r2SCAN run on rhombohedral Y8As3Te4Se (R-3m) finished: a-axis length = 8.385 Å, c = 21.21 Å
PBEsol run on SrV2P4O14 (P-1), Sb substituting for P (site 1 of 2), 1 in 8 finished: a-axis length = 4.912 Å, b-axis length = 7.293 Å, c = 7.666 Å, ⟨d⟩ from the doped site to its 4 NNs = 1.909 Å, volume change per atom = 1.752 %
r2SCAN run on rhombohedral La8As3PSe4 (R-3m), Hf(La) center (next to 2 As, 1 P and 3 Se), on 1 of 16 sublattice sites finished: a-axis length = 8.592 Å, c = 21.23 Å, ⟨d⟩ from the doped site to its 6 NNs = 2.866 Å, volume change per atom = -2.301 %
r2SCAN run on YCoAl5 (P4/mmm), Fe substituting for Co, 16.7% Fe finished: a-axis length = 4.182 Å, c = 6.838 Å, ⟨d⟩ from the doped site to its 8 NNs = 2.443 Å, volume change per atom = 0.138 %
rVV10 run on orthorhombic TiBr2I (Cmcm), Ni(Ti) center, on 1 of 8 sublattice sites finished: a-axis length = 11.38 Å, b-axis length = 6.984 Å, c = 6.164 Å, ⟨d⟩ from the doped site to its 8 NNs = 2.768 Å, volume change per atom = -0.237 %
r2SCAN run on LiCu2TaSe4 (P-42m), As substituting for Se, 1 in 16 finished: a-axis length = 5.666 Å, c = 6.249 Å, ⟨d⟩ from the doped site to its 4 NNs = 2.495 Å, volume change per atom = 0.162 %
PBEsol run on tetragonal Gd2Au2Sn (P4/mbm), Bi(Sn) center, on 1 of 6 sublattice sites finished: a-axis length = 7.891 Å, c = 3.766 Å, ⟨d⟩ from the doped site to its 14 NNs = 3.468 Å, volume change per atom = 0.696 %
r2SCAN run on BaMnGa2Ge (P2/m), Cd substituting for Ga, 1 in 12 finished: a-axis length = 4.635 Å, b-axis length = 4.741 Å, c = 4.805 Å, ⟨d⟩ from the doped site to its 2 NNs = 2.570 Å, volume change per atom = 1.480 %
r2SCAN run on trigonal La3Au2Ag3 (P31m), Li(Au) center, on 1 of 6 sublattice sites finished: a-axis length = 7.560 Å, c = 4.138 Å, ⟨d⟩ from the doped site to its 9 NNs = 3.098 Å, volume change per atom = 0.261 %
PBEsol run on monoclinic Mn2Co4AlSn (C2/m) finished: a-axis length = 7.052 Å, b-axis length = 4.072 Å, c = 7.085 Å, mass per unit volume = 8.501 g cm⁻³, average nearest-neighbor distance ⟨d_NN⟩ = 2.421 Å, average bond length from Sn to its 8 closest atoms = 2.533 Å
r2SCAN run on orthorhombic InGa2AlAs4 (Amm2) finished: a-axis length = 4.084 Å, b-axis length = 8.167 Å, c = 11.59 Å
r2SCAN+rVV10 run on Bi2Te3-type In2Te3, Ta(In) center, 12.5% Ta substitution finished: a-axis length = 4.251 Å, c = 29.93 Å, ⟨d⟩ from the doped site to its 6 NNs = 2.834 Å, volume change per atom = 1.311 %
r2SCAN run on hexagonal CdZn2S3 (P6_3mc), Au(Zn) center (site 2 of 2), on 1 of 16 sublattice sites finished: a-axis length = 3.907 Å, c = 19.54 Å, ⟨d⟩ from the doped site to its 4 NNs = 2.481 Å, volume change per atom = 0.526 %
PBEsol run on rhombohedral LaCoH6 (R-3m), Ba(La) center, on 1 of 4 sublattice sites finished: a-axis length = 4.591 Å, c = 11.06 Å, ⟨d⟩ from the doped site to its 12 NNs = 2.587 Å, volume change per atom = 4.748 %
PBEsol run on monoclinic ordered Sc2Te0.5Se0.5 (P2_1/m), Mo(Sc) center (11-fold site), on 1 of 16 sublattice sites finished: a-axis length = 6.091 Å, b-axis length = 5.698 Å, c = 7.538 Å, ⟨d⟩ from the doped site to its 11 NNs = 2.968 Å, volume change per atom = -2.257 %
r2SCAN run on tetragonal WCo2Ni (P4/mmm), Fe(Ni) center, on 1 of 8 sublattice sites finished: a-axis length = 3.606 Å, c = 3.496 Å, ⟨d⟩ from the doped site to its 12 NNs = 2.516 Å, volume change per atom = -0.101 %